HfTaVC2 (R3m)
functional: PET-OMAD-S (machine-learned potential)
c44: 124.0 GPa
VRH Poisson's ratio: 0.239
longitudinal wave velocity of the polycrystalline aggregate: 5.684 km/s
polycrystalline transverse sound velocity: 3.330 km/s
Debye temperature from elastic constants: 476.9 K

KI (Fm-3m)
functional: PBEsol
unit cell dimension a: 7.014 angstrom
density ρ: 3.195 g/cc
mean nearest-neighbor separation: 3.507 angstrom
observed: a = 7.07 Å (rock-salt, 298 K), density 3.12 g/cm³ (293 to 298 K)